| formula | case | theory | remark | 300 °C reverse rate constant per site at unit coverages, log10(k/s⁻¹) |
|---|---|---|---|---|
| decomposition of HCOOH* to COOH* + H* on the (10-15) surface of ruthenium precovered with ethylbenzene at 1.8 molecules per square nanometer | 1.69 nm² cell, PhEt: ethylbenzene | harmonic transition-state theory on RPBE//rev-vdW-DF2 | the saddle is mainly another motion than the bond's breaking | 4.3 |
| the reaction Ir(C2H4)2(Cp)* → Ir(C2H4)(Cp)* + C2H4* on Ir(100) | - | harmonic transition-state theory on rev-vdW-DF2 | this method missed its lab check on barriers; an adsorbate's ring lies on the surface, and has nearly left its metal | -28.8 |
| N2* → 2 N* on NH-precovered Rh(211) (9.4 NH/nm²) | A = 1.07 nm² | harmonic transition-state theory on rev-vdW-DF2 | this method missed its lab check on clean surfaces' barriers; the layer rearranges into a higher form than its reference, and a lower one may exist; the barrier may be too high, as the path starts above the reactants' lowest state | 6.5 |